First-principles data

According to PBEsol, MgHfTa₂ (Pmm2) (P = 8 GPa) has a theoretical energy gap of 0.00 eV.

At the PBE0 level, InGa3Se4 (P3m1) shows a theoretical energy gap of 2.05 eV.

According to vdW-DF-cx, HfTaTi₂Si₄ (Pmmm) has a theoretical energy gap of 0.00 eV.

According to HSE06, In₂PAs (Pmn2₁) has a theoretical energy gap of 0.91 eV.